DFT results

tetragonal intermetallic TiZn [P4/mmm], (101) surface plane, 13.5 Å thick; HSE06; work function φ 4.4 eV
tetragonal intermetallic V5Cr4Ni [P4/mmm], (101) surface plane, 8.5 Å thick; LDA; work function φ 3.8 eV
Hf2PdSi2 [C2/m], (100) surface, 13.4 Å film; PBEsol; work function φ 4.2 eV
tetragonal iron copper oxide (FeCuO) [P4/nmm], sheet, number of layers: 1; HSE06 (remark: not the ground state; doubtful); work function φ 4.2 eV
orthorhombic YAsS [Pnma], (010) surface plane, 9.4 Å thick; HISS (remark: doubtful); work function φ 4.9 eV
tetragonal strontium oxide (Sr5O4) [I4/m], (100) surface plane, 8.2 Å thick; r2SCAN (remark: doubtful); work function φ 1.7 eV
Si2Te, neutral point defect V_{Si} (next to 2 Si and 2 Te) in a sheet, supercell of 24 atoms; WC (remark: doubtful); work function φ 4.0 eV
tetragonal intermetallic Y3Ru2Zn [P4/mmm], (110) surface plane, 9.6 Å thick; r2SCAN+SOC; work function φ 3.6 eV
monoclinic intermetallic Ca3Ga4Al2 [C2/m], (010) surface plane, 8.8 Å thick; PBEsol+D3(BJ); work function φ 3.8 eV
Sn5S6Se4, point defect Cl_{S} (site 2 of 3) in a sheet, sublattice concentration 1/12; r2SCAN+rVV10 (remark: doubtful); work function φ 5.1 eV
rhombohedral Ga4BAs3Sb2 [R3m], (11-20) surface plane, 6.0 Å thick; PBEsol (remark: doubtful); work function φ 4.9 eV
Ag2MoBr6 [R-3], sheet, 1 layer; r2SCAN+rVV10; work function φ 6.3 eV